1. V_O + H near the interface of o-Hf0.5Zr0.5O2(100) on amorphous Al2O3, 0.0 Å from interface 1 on the amorphous Al2O3 side: DFT (r2SCAN) (remark: one site in one model; a metastable level in HSE06; the same calculation in HSE06 missed its lab check) ε(+1/0) above the valence band of orthorhombic-phase Hf0.5Zr0.5O2 4.32 eV, ε(0/-1) above the valence band of orthorhombic-phase Hf0.5Zr0.5O2 4.28 eV
2. V_O + H near the interface of o-Hf0.5Zr0.5O2(100) on amorphous SiO2, 1.8 Å from interface 2, on the orthorhombic Hf0.5Zr0.5O2 side: hybrid DFT (HSE06) (remark: one site in one model; this method missed its lab check) ε(+1/-1) above the valence band of orthorhombic-phase Hf0.5Zr0.5O2 4.84 eV